{"formula": "HoAu4", "sg": "I4/m", "xc": "r²SCAN", "density [g/cm³]": 16.73, "energy above competing phases [meV/atom]": -15, "states at Fermi level [per eV per atom]": 0.29}
{"formula": "Bi11NiF36(001) surface", "sg": "C2", "xc": "GGA-PBEsol", "remark": "perhaps lowered by a distortion", "surface energy [J/m²]": 0.41}
{"formula": "ZnGaAsS", "sg": "Pmn21", "case": "(122) surface", "xc": "r²SCAN", "surface energy [J/m²]": 0.62}
{"formula": "Tb4FeGa6Ge6", "sg": "Im-3m", "xc": "r²SCAN", "shear modulus [GPa]": 40, "Young's modulus [GPa]": 103}
{"formula": "YRu2Si2", "sg": "I4/mmm", "xc": "r²SCAN", "formation energy [eV per atom]": -0.97}
{"formula": "Nb2BeSi", "sg": "P21/m", "xc": "r²SCAN", "mean energy of a set of vacancies [eV]": 3.24}
{"formula": "Mn2FeSi", "sg": "F-43m", "xc": "r²SCAN", "mean energy of a set of vacancies [eV]": 0.98}
{"formula": "ordered Mg0.25Cd0.75Se", "sg": "P-43m", "xc": "r²SCAN", "calculated least direct gap [eV]": 1.57}